[rev-vdW-DF2] O(ads) on Ru(10-15) with 1.8 C5H4Et(ads) per nm² already present, 1.69 nm² of surface per periodic cell: nearest-neighbour O_ads–Ru_surf distance = 1.90 Å